Formula  System  Functional  Remark  Electron affinity (EA) [eV]
Cu₂SO₄  2D sheet  r2SCAN+SOC  -  3.03
Ge₂SSe  2D sheet  DFT (LDA)  -  3.53
V₂Se₃Te  2D sheet  hybrid DFT (HSE06)  doubtful: the run may have ended in a false, metastable or unconverged electronic or spin state  4.82
Sn₂CO₂  2D sheet, +1.5% in-plane biaxial strain  DFT (r2SCAN)  -  5.94
CPH6F  sheet  DFT-PBEsol  doubtful  2.67
W2Se3S  sheet, +1% biaxial strain in its plane  HSE06@PBE  -  3.46
ZrPtS2Se2  sheet, +3% uniaxial strain in its plane, at right angles to a shortest lattice vector, other dimensions held  revPBE  doubtful  4.73
Bi₅SbS₉  2D sheet, +1% in-plane biaxial strain  DFT-PBE  -  5.41